Sr₇LaBi₆Br₂ (P4/mmm) / r²SCAN+rVV10 / bulk modulus K: 34 GPa
Lu2Sn2O7 (Fd-3m) / r2SCAN meta-GGA / bulk modulus K: 192 GPa
ZnNi₁₇O₁₈(SeO₃)₂ (R3̄m) / r²SCAN+U / bulk modulus K: 131 GPa
PtP₃ (Im3̄) / r2SCAN meta-GGA / bulk modulus K: 141 GPa
AgSbSe (Pnma) / r²SCAN+rVV10 / bulk modulus K: 47 GPa
Sr₄Ti₄O₁₁ (Amm2) / r2SCAN meta-GGA / bulk modulus K: 163 GPa
Hf2Zr2CuAu (P4/mmm) / r2SCAN meta-GGA / bulk modulus K: 127 GPa
YAB (YAl3(BO3)4) (R32) / r²SCAN+rVV10 / bulk modulus K: 209 GPa
TiMoRe₂ (P4/mmm) / r2SCAN meta-GGA / bulk modulus K: 289 GPa
Nb₃B₄Se (P6̄m2) / r2SCAN meta-GGA / bulk modulus K: 238 GPa
AlZr6N8 (Fm-3m) / r2SCAN meta-GGA / bulk modulus K: 247 GPa
RuIr₃O₈ (Immm) / r2SCAN meta-GGA / bulk modulus K: 289 GPa